Simulation summary

Calculations on rhombohedral Pb4GeSe3Te2 (space group R3m) with DFT-r2SCAN yield a lowest optical-branch frequency at the BZ center (negative for an imaginary mode) of -86.26 cm^-1. With DFT-PBEsol, we obtain for orthorhombic Hf2ZrTa3Fe6 (space group Cmmm) an electronic density of states near the Fermi level (within about 0.4 eV) of 0.748 states/eV per atom, a spin polarization near EF of 48.26 %, a shear modulus (VRH average) of 71.28 GPa, a modulus of elasticity (Hill average) of 191.7 GPa, a maximum spin magnetic moment on a single atom of 0.701 μB and a ν (Hill average) of 0.345. With DFT-PBEsol, we obtain for Hf4TaW3Si4 (space group I-42m) (-2.25% biaxial strain in the (001) plane, other dimensions held) an average distance from each atom to its closest neighbor of 2.628 Å, a shortest Hf nearest-neighbour distance of 2.672 Å and a d_max from Hf to its first coordination shell of 2.687 Å. With SevenNet-l3i5 (machine-learned potential), we obtain for tetragonal HfNi2Cu (space group I-4m2) a shear modulus (VRH average) of 47.03 GPa, a modulus of elasticity (Hill average) of 129.7 GPa, a second-order elastic constant C11 of 210.8 GPa, a second-order elastic constant C12 of 166.1 GPa, a second-order elastic constant C13 of 152.3 GPa and a second-order elastic constant C33 of 244.8 GPa. Calculations on rhombohedral RbCa2BO3Br2 (space group R32) with DFT-PBEsol yield a lowest optical-branch frequency at the BZ center (negative for an imaginary mode) of 16.47 cm^-1, a mean high-frequency relative permittivity of 2.374, a zero-frequency electronic refractive index (directional average) of 1.541 and a refractive index difference ne − no of -0.013. With rVV10, we obtain for monoclinic PbBrI (space group P21/m) (+2% biaxial strain in (100), no Poisson relaxation) a computed energy gap of 2.16 eV. With DFT (LDA), we obtain for V2WMo (space group Fm-3m) (at 1.5 GPa) (remark: without LO-TO splitting) a highest-frequency Γ mode without LO–TO splitting of 302 cm^-1. With r²SCAN-L, we obtain for Pt5In (space group P-62m) a cell volume per atom of 16.4 Å³ per atom. With AM05, we obtain for orthorhombic Ta3Mo5 (space group Amm2) a cell volume per atom of 16.0 Å³ per atom. In experiments on unstrained AgGaS2 (I-42d), a = 5.763, c = 10.313 Å (single crystal, 298 K, X-ray diffraction). In experiments on unstrained AgGaS2 (chalcopyrite, I-42d), the density is 4.7 g/cm³ (298 K). With DFT-HSE06, we obtain for chalcopyrite AgGaS2 (uniaxially strained by +2.4% along [110]) an a-axis lattice constant of 5.842 Å, a lattice parameter c of 10.28 Å, a ρ_calc of 4.578 g cm⁻³, an average distance from each atom to its closest neighbor of 2.362 Å, a shortest S nearest-neighbour distance of 2.291 Å and a d_max from S to its first coordination shell of 2.600 Å. Calculations on hexagonal Mo6Ge2P (space group P-62m) with PET-OMat-S (machine-learned potential) yield a cell volume per atom of 15.0 Å³ per atom. With DFT-HSE06, we obtain for hexagonal YZn3Al2 (space group P6/mmm) a lowest optical-branch frequency at the BZ center (negative for an imaginary mode) of 56.03 cm^-1. With DFT-PBEsol, we obtain for triclinic K2In2Si3GeO12 (space group P1) a K0 of 102 GPa. Calculations on Cu2YGaS4 (space group I-4) with MACE-MPA-0 (machine-learned potential) yield a K0 of 61 GPa. Calculations on Pb3ZnSe2Te2 (space group R-3m) (on the lattice of Pb3CdSe2Te2) with DFT-HSE06 yield a computed energy gap of 0.60 eV. Calculations on orthorhombic NbRu2 (space group Immm) with DFT-PBEsol yield a lowest optical-branch frequency at the BZ center (negative for an imaginary mode) of 107.7 cm^-1.